Calculated properties

r2SCAN+rVV10 gives the band of the O-H stretch of weakly hydrogen-bonded OH bonded to Si (the higher in wavenumber of 2 such; one mode per cell) at the reacting site after the step O-H* + MoCl5 → O-MoCl4* + HCl on α-cristobalite SiO2(101) with 4.9 single silanols per nm² (1.6 nm² cell) (remark: not checked against measurements; the product may have lower forms) an absolute IR intensity A per cell (E-field perpendicular to the surface) of 5.3 km/mol.